DFT results

With r2SCAN, we obtain for Al3PdSr(1 0 0) (space group I4mm, No. 107) (10.8 Å film) a mean distance to the nearest neighbour of 2.676 Å, a distance between the film's outermost nuclei of 8.925 Å and a shortest distance between two atoms of 2.472 Å. Calculations on V_Cu^{0} in a sheet of CrCu2S4 (28-atom cell) with N12-SX (remark: doubtful) yield an electron affinity of 5.3 eV. With r2SCAN+D3(BJ), we obtain for Ti substituting for Hf in HfS3 (space group P21/m) (1 in 8) a substitution energy of 1.1 eV. Calculations on an atomically thin sheet of Sn3TiS7Se (space group Pm, No. 6) (1 layer) with TM (remark: doubtful: it includes the strain energy of another functional's geometry) yield an energy of formation of -0.7 eV/atom. With rev-vdW-DF2, we obtain for WAs2(0 1 0) (space group Cmc2_1, No. 36) (17.6 Å film) (remark: doubtful: it includes the strain energy of another functional's geometry) a surface energy of 1.3 J/m2. Calculations on ordered In0.75Al0.25As(11-20) (space group P3m1, No. 156) (6.3 Å film) with LDA yield an electron affinity of 4.4 eV. Calculations on La6SbBi5 (space group C2/m, No. 12) with HSE06 (remark: doubtful: it includes the strain energy of another functional's geometry) yield an energy of formation of -1.3 eV/atom. Calculations on Cd_Ag (3-fold site) in Ag4TeO4S (space group P2_13, No. 198) (1 in 16) with r2SCAN yield a lattice constant a of 8.782 Å, a mean distance from the doped site to its 3 nearest neighbours of 2.279 Å and a change in volume per atom of 1.440 %. With PBEsol, we obtain for Na_i^{0} in O3-type TiNaS2 (28-atom cell) a density of states within about 0.4 eV of the Fermi level of 0.528 states/eV per atom. Calculations on a neutral Sn-on-Co antisite (10-fold site) in HfCoSn (space group P-62c) (36-atom cell, from the pure elements) with SevenNet-0 (machine-learned potential) yield a defect formation energy of 1.4 eV. Calculations on an atomically thin sheet of YHBrI (space group P6_3mc, No. 186) (4 layers) with r2SCAN+rVV10 (remark: doubtful) yield an ionization energy of 5.8 eV. Calculations on Mo3Nb2Ti(0 1 0) (space group Amm2, No. 38) (11.4 Å film) with r2SCAN yield a density of states within about 0.2 eV of the Fermi level of 1.043 states/eV per atom.